Calculated properties

[LAK on r2SCAN geometries] InGaZnO₄ in the amorphous phase, O atom (bonded to 1 In and 2 Zn at 1.90 to 2.05 Å), quenched, defect-free, sample ID 3 (remark: such values missed their lab check; a learned potential made the glass): quadrupole coupling C_Q of ¹⁷O = 4.77 MHz